Computed values

FeGaIr4Mn6 (space group I-4m2) | r2SCAN with spin-orbit coupling, self-consistent | self-consistent r2SCAN magnetocrystalline anisotropy constant K: 4.75 MJ/m³ | MCA energy per magnetic atom calculated self-consistently with r²SCAN: 0.700 meV
Co3Hf (space group R-3m) | r2SCAN with spin-orbit coupling, self-consistent | self-consistent r2SCAN magnetocrystalline anisotropy constant K: 1.60 MJ/m³ | MCA energy per magnetic atom calculated self-consistently with r²SCAN: 0.174 meV
FeSn4Ta (space group P4/nbm) | r2SCAN with spin-orbit coupling, self-consistent | self-consistent r2SCAN magnetocrystalline anisotropy constant K: -2.70 MJ/m³ | MCA energy per magnetic atom calculated self-consistently with r²SCAN: -2.136 meV
Fe6SiW (space group P4/mmm) | r2SCAN with spin-orbit coupling, self-consistent | self-consistent r2SCAN magnetocrystalline anisotropy constant K: 3.18 MJ/m³ | MCA energy per magnetic atom calculated self-consistently with r²SCAN: 0.310 meV
Mn7OsIr2Ga2 (space group P-4m2) | r2SCAN with spin-orbit coupling, self-consistent | self-consistent r2SCAN magnetocrystalline anisotropy constant K: 10.71 MJ/m³ | MCA energy per magnetic atom calculated self-consistently with r²SCAN: 1.586 meV
Mn2Sb2TaTe4V3 (space group P-3m1) | r2SCAN with spin-orbit coupling, self-consistent | self-consistent r2SCAN magnetocrystalline anisotropy constant K: -1.91 MJ/m³ | MCA energy per magnetic atom calculated self-consistently with r²SCAN: -0.651 meV
BFeW (space group Pnma) | r2SCAN with spin-orbit coupling, self-consistent | self-consistent r2SCAN magnetocrystalline anisotropy constant K: 3.60 MJ/m³ | MCA energy per magnetic atom calculated self-consistently with r²SCAN: 0.705 meV
FeIr (space group P4/nmm) | r2SCAN with spin-orbit coupling, self-consistent | self-consistent r2SCAN magnetocrystalline anisotropy constant K: 9.80 MJ/m³ | MCA energy per magnetic atom calculated self-consistently with r²SCAN: 1.611 meV
Fe3Ge (space group I4/mmm) | r2SCAN with spin-orbit coupling, self-consistent | self-consistent r2SCAN magnetocrystalline anisotropy constant K: -3.30 MJ/m³ | MCA energy per magnetic atom calculated self-consistently with r²SCAN: -0.339 meV
Fe3Hf (space group R-3m) | r2SCAN with spin-orbit coupling, self-consistent | self-consistent r2SCAN magnetocrystalline anisotropy constant K: -0.69 MJ/m³ | MCA energy per magnetic atom calculated self-consistently with r²SCAN: -0.080 meV
CuMn3Po4 (space group P-42m) | r2SCAN with spin-orbit coupling, self-consistent | self-consistent r2SCAN magnetocrystalline anisotropy constant K: 5.73 MJ/m³ | MCA energy per magnetic atom calculated self-consistently with r²SCAN: 2.908 meV
Fe9Hf2Th (space group P63/mmc) | r2SCAN with spin-orbit coupling, self-consistent | self-consistent r2SCAN magnetocrystalline anisotropy constant K: 3.39 MJ/m³ | MCA energy per magnetic atom calculated self-consistently with r²SCAN: 0.417 meV
Co3Fe (space group P4/mmm) | r2SCAN with spin-orbit coupling, self-consistent | self-consistent r2SCAN magnetocrystalline anisotropy constant K: -0.71 MJ/m³ | MCA energy per magnetic atom calculated self-consistently with r²SCAN: -0.049 meV
FeW (space group Cmmm) | r2SCAN with spin-orbit coupling, self-consistent | self-consistent r2SCAN magnetocrystalline anisotropy constant K: 5.33 MJ/m³ | MCA energy per magnetic atom calculated self-consistently with r²SCAN: 0.922 meV
Fe7IrO12 (space group R3) | r2SCAN with spin-orbit coupling, self-consistent | self-consistent r2SCAN magnetocrystalline anisotropy constant K: 2.22 MJ/m³ | MCA energy per magnetic atom calculated self-consistently with r²SCAN: 0.407 meV
eta-Mn3N2 | r2SCAN with spin-orbit coupling, self-consistent | self-consistent r2SCAN magnetocrystalline anisotropy constant K: -1.58 MJ/m³ | MCA energy per magnetic atom calculated self-consistently with r²SCAN: -0.174 meV
ThFe6Ni6 (space group P4/nmm) | r2SCAN with spin-orbit coupling, self-consistent | self-consistent r2SCAN magnetocrystalline anisotropy constant K: 0.51 MJ/m³ | MCA energy per magnetic atom calculated self-consistently with r²SCAN: 0.044 meV
CmSBr (space group Pmmn) | r2SCAN with spin-orbit coupling, self-consistent | self-consistent r2SCAN magnetocrystalline anisotropy constant K: 0.79 MJ/m³ | MCA energy per magnetic atom calculated self-consistently with r²SCAN: 0.444 meV
Fe4Re (space group Fmmm) | r2SCAN with spin-orbit coupling, self-consistent | self-consistent r2SCAN magnetocrystalline anisotropy constant K: 1.43 MJ/m³ | MCA energy per magnetic atom calculated self-consistently with r²SCAN: 0.139 meV
MnTe2 (space group P-3m1) | r2SCAN with spin-orbit coupling, self-consistent | self-consistent r2SCAN magnetocrystalline anisotropy constant K: 5.14 MJ/m³ | MCA energy per magnetic atom calculated self-consistently with r²SCAN: 2.546 meV